First-principles data

Formula & Space group & Case & Method & Theoretical minimum vertical band gap [eV] & expt. \\
\hline
trigonal Mg2SiO4 (magnesium orthosilicate) & P-3m1, trigonal & +2.4% uniaxial deformation along [1-100], cell otherwise fixed & HSE06 & 6.499 & unstrained Mg2SiO4 (forsterite, Pnma): band gap 8.7 eV (300 K, normal-incidence specular reflectance) \\
orthorhombic Mg3Se4Zn & Cmmm, orthorhombic & - & HSE06 & 1.556 & - \\
cubic Ge5N8Sn & F-43m, cubic & (001) plane strained biaxially by +0.8% & HISS & 3.850 & - \\
cubic CdF6Na2Zn & Fm-3m, cubic & - & HSE06 & 4.945 & - \\